Simulation summary

* K2Co2PdSe4 (Fmmm): r2SCAN meta-GGA net spin moment 0.00 μ_B/atom